First-principles data

At the r2SCAN on HSE06 geometries level, the Al_In-Al_In complex in bixbyite In₂O₃ [Ia3̄] (charge +1, spin 1/2, on the In site with 6 O at a mean 2.18 Å and the In site with 6 O at a mean 2.19 Å, about C1 symmetry, nucleus: Al with 6 O at 1.88 to 2.13 Å, part of the defect, 1.88 Å from the atom with the most spin) (remark: the isotropic part lacks core polarization) shows an a_iso(²⁷Al) of -24.1 MHz and a b(²⁷Al) = (A_∥ − A_iso)/2 of 0.79 MHz.
According to PBE0-D3(BJ)//ωB97X-D3(BJ), the gas-phase dissociation IrCp(vtms)(CO) → Ir(vtms)(CO) + Cp (vtms: vinyltrimethylsilane) (remark: not checked against measurements) has a 0 K bond dissociation energy of 4.07 eV.
At the RPBE//r2SCAN+rVV10 level, the etch step (*Si)(*SiH)2SiBr + H2O(g) → (*Si)(*SiH)SiBr(OH) + *SiH2 (H2O breaking the Si-Si chain bond) on H-covered Si(110) with one adatom bound to each topmost Si (periodic slab with a lateral area of 1.25 nm²) (remark: not checked against measurements) shows an adsorption energy of the pre-reaction complex (negative if exothermic) of 0.00 eV and an E_rxn (product minus isolated reactants) of 1.27 eV.
According to r2SCAN+rVV10 with HSE06 band edges, As_Se in Ge₄SeS₃ [P1̄] (ordered alloy, chemical potentials referenced to the elemental phases) (remark: not checked against measurements) has an E_form (E_F at midgap) of 0.89 eV and a q minimizing the formation energy E_f(q) at E_F = E_g/2 above the VBM of -1 e.
According to HISS, P_O in β-Ga₂O₃ (O sublattice position coordinated by 3 Ga atoms, mean separation 1.91 Å, total spin magnetization 1 μB (charge state +2), 0 μB (charge state +1), metastable state of the +1 defect) (remark: one charge is never the lowest (negative U); the host also self-traps holes; such barriers missed their lab check, and real ones can be far lower) has a classical hole-capture energy barrier from the crossing of the configuration-coordinate curves, initial charge +1 of 0.53 eV and a hole capture barrier from Marcus theory (initial charge state +1) of 0.40 eV.
At the HSE06 on r2SCAN geometries level, an In atom (bonded to 6 O; 3.82 Å from the defect) at an O vacancy (charge 0; the missing O was bonded to 3 In and 1 Zn; nearest metals In at 2.1 Å, In at 2.1 Å, Zn at 2.6 Å, In at 2.9 Å and Zn at 3.7 Å) in amorphous multicomponent oxide with In, Ga and Zn cations in a mole ratio of 10:1:1 (remark: such values missed their lab check, which had only other elements; a learned potential made the glass) shows a ¹¹⁵In NMR quadrupolar coupling parameter C_Q of 151 MHz.
According to RPBE//rev-vdW-DF2, the reaction SiHCl3* → SiCl3* + H* on Si-terminated Mo3Si(110) precovered with 14.8 F per nm² (1.35 nm² cell) (remark: the surface itself rearranges; the layer rearranges into a lower form than its reference; the layer has a lower arrangement that the search missed; counts from the reactant's rearranged layer; the top may be too high, as its layer is in a higher form than the reactant's; may include a further rebuilding of the surface; the barrier may be too low, as DFT didn't follow the whole path; the reactant is unbound in this method, so this means little) has an activation barrier relative to the adsorbed reactant of 2.63 eV.
According to DFT (r2SCAN), the S_O-Ba_Hf complex in monoclinic HfO₂ [P2₁/c] (charge +2, on the O site with 3 Hf at 2.04 to 2.14 Å, atom: S with 2 O at 1.65 to 1.66 Å, 4 Hf at 2.47 to 3.31 Å and 1 Ba at 3.14 Å, part of the defect) has a ground-state q_Bader(S) of 1.06 e.
According to HSE06-D3(BJ)//r2SCAN+rVV10, the ligand transfer F* + SiBr4 → Br* + SiFBr3, which hands Br to a top Li atom (originally bonded to 5 F) on LiF(100) (1.18 nm² cell) (remark: r2SCAN+rVV10 missed its lab check on barriers; the saddle may be that of another motion) has an activation barrier relative to the adsorbed state of 0.85 eV, a TS energy relative to separated reactants of 0.06 eV, an activation energy of the reverse reaction, measured from the adsorbed products of 1.17 eV and an overall barrier height with desorption, max(E_j − E_i) for state j after state i of 0.85 eV.
At the r2SCAN+rVV10 level, N-bound H⁺ at the 180° (213̄0) DW in wz-AlN (IDB* wall with one kink per 2.5 unit cells, moving by kink propagation, q = +1, wall area per defect 123 Å²) (remark: not checked against measurements; a lower path may be missing; uncorrected for its images' field, which can attract the wall) shows an energy barrier for the domain wall to step through the defect in the easier direction of 0.986 eV, an activation energy for the domain wall to step through the defect (harder direction) of 0.987 eV, an overall energy barrier for the domain wall to pass the defect, easier direction of 2.071 eV and a highest overall energy barrier for domain-wall motion past the defect in the harder direction of 2.139 eV.
According to rev-vdW-DF2//r2SCAN+rVV10, the reaction H(g) + CH3* → CH4(g) (abstraction by a radical) at a surface Si atom on otherwise H-covered 4H-SiC(11-20) (a neighbouring C bears H, 1.07 nm² cell) (remark: not checked against measurements) has a precursor-state adsorption energy before reaction (negative = bound) of -0.03 eV, an E_rxn with the gaseous product still adsorbed, relative to the separated reactants of -1.30 eV and a desorption energy of the gas-phase product of 0.13 eV.
At the DFT (r2SCAN) level, vacancy-assisted Ge migration in niobium carbide (NbC) [Fm3̄m] (substituting for Nb, as a complex with a vacant Nb site) (remark: not checked against measurements; activation energies built on it missed their lab check) shows a migration energy for three-dimensional diffusion of 4.00 eV and an energy of the highest solute–vacancy exchange transition state above the lowest-energy solute–vacancy pair of 1.10 eV.
At the ωB97M-V/SMD//B3LYP-D4 level, Si-Si bond cleavage in Si(SiH₃)(OH)₂-SiH₃ (a cluster model of silicon) by OH⁻ in aqueous solution (no extra explicit H2O, [etchant] = 1 M, associative mechanism) (remark: this method missed its lab check; with so few waters the separated reactants lie too high, so the etchant seems too reactive) shows a Gibbs free energy change from the separated reactants to the product complex at 25 °C of -157.7 kJ/mol.
According to HSE06 on r2SCAN geometries, an O atom (of a hydroxyl; neighbours Ga at 1.85 Å (which has 4 O), Zn at 2.00 Å (4 O); H at 0.974 Å; 0.97 Å from the defect) at interstitial H (charge +1; as a hydroxyl; nearest metals Ga at 2.4 Å, Zn at 2.5 Å, Ga at 3.2 Å, Ga at 3.3 Å and In at 3.4 Å) in amorphous InGaZnO₄ cooled from the melt at 270 K/ps (remark: such values missed their lab check; a learned potential made the glass) has a ¹⁷O NMR quadrupolar coupling parameter C_Q of -6.37 MHz and a η_Q of 0.58.
According to hybrid DFT (HSE06), Tc_Al in 2H-AlN (charge +1, spin 1/2, about Cs symmetry, nucleus: Al with 4 N at 1.89 to 1.91 Å, 3.22 Å from the atom with the most spin) (remark: the isotropic part lacks core polarization) has an a_iso(²⁷Al) of 11.0 MHz and a b(²⁷Al) = (A_∥ − A_iso)/2 of 1.69 MHz.
According to harmonic transition-state theory on rev-vdW-DF2, the reaction AlH(N(CH3)3)* → AlH* + N(CH3)3* on Al-terminated D023-ZrAl3(110) (remark: this method missed its lab check on barriers) has a lg(k_fwd/s⁻¹) at 200 °C of 6.9, a lg(k_fwd/s⁻¹) at 300 °C of 8.1, a lg(k_fwd/s⁻¹) at 400 °C of 8.9 and a 300 °C reverse rate constant per site at unit coverages, log10(k/s⁻¹) of 6.9.